| formula | case | theory | remark | result |
|---|---|---|---|---|
| gaseous NSi2H6 | name: disilylaminyl radical | ωB97M-V//ωB97X-D3(BJ) | - | EA_adiab 2.97 eV |
| gaseous guan | name: the neutral radical of the N,N'-diisopropyl-2-dimethylamidoguanidinato ligand | r2SCAN-D4//ωB97X-D3(BJ) | this method's mean absolute error is over its lab check's limit | EA_adiab 1.88 eV |
| gaseous NO3 | name: the neutral radical of the nitrato ligand | B2GP-PLYP-D3(BJ)//ωB97X-D3(BJ) | - | EA_adiab 3.99 eV |
| gaseous Cu(NCMe) | name: (acetonitrile)copper | ωB97M-V//ωB97X-D3(BJ) | not checked against measurements | AEA (anion consists of loosely bound fragments) 1.18 eV |
| gaseous Si(OMe)3(O2CH) | name: (formato)trimethoxysilane | B2GP-PLYP-D3(BJ)//ωB97X-D3(BJ) | not checked against measurements; the ion is at best metastable | EA_adiab -0.49 eV; anion vertical detachment energy 1.97 eV |
| gaseous ZnEt2(SMe2) | name: (dimethyl sulfide)diethylzinc | r2SCAN-D4//ωB97X-D3(BJ) | not checked against measurements; more diffuse functions might bind the anion more; the ion is at best metastable; a dipole-bound anion wouldn't show in this basis | AEA (anion consists of loosely bound fragments) -0.41 eV |
| gaseous SnH(NH2)3 | name: triamidohydridotin | r2SCAN-D4//ωB97X-D3(BJ) | not checked against measurements; the ion is at best metastable | EA_adiab 0.10 eV; anion vertical detachment energy 1.37 eV |
| gaseous ZnEtPh | name: ethyl(phenyl)zinc | PBE0-D3(BJ)//ωB97X-D3(BJ) | not checked against measurements; the ion is at best metastable | EA_adiab -0.19 eV; anion vertical detachment energy 0.60 eV |
| gaseous In(CH2SiMe3)Cl | name: chloro(trimethylsilylmethyl)indium | ωB97M-V//ωB97X-D3(BJ) | not checked against measurements | EA_adiab 2.29 eV |
| gaseous Si(iBu)Cl | name: chloro(isobutyl)silicon | ωB97M-V//ωB97X-D3(BJ) | not checked against measurements | EA_adiab 0.82 eV |
| gaseous Ni(dmamp) | name: (1-dimethylamino-2-methyl-2-propoxo)nickel | r2SCAN-D4//ωB97X-D3(BJ) | not checked against measurements; a ground state's spin is unsure | EA_adiab 0.49 eV; anion vertical detachment energy 0.68 eV |
| gaseous GeMe3Cl | name: chlorotrimethylgermane | ωB97M-V//ωB97X-D3(BJ) | not checked against measurements; the ion is at best metastable; a dipole-bound anion wouldn't show in this basis | AEA (anion consists of loosely bound fragments) -0.42 eV |